Simulation summary

[DFT (PBEsol)] beta-Ga2O3 (C2/m), Bi on Ga's site, octahedral Ga site, neutral: d(Bi–O) to the closest O atom = 2.23 Å, Bi–O stretching force constant for the nearest O atom = 7.0 eV/Å², Bi–O distance (2nd to 3rd nearest O atoms) = 2.24 Å, bond-stretching force constant between bismuth and each of its 2nd to 3rd closest oxygen atoms = 6.8 eV/Å², Bi–O distance (4th nearest O atom) = 2.32 Å, Bi–O stretching force constant for the 4th nearest O atom = 3.8 eV/Å²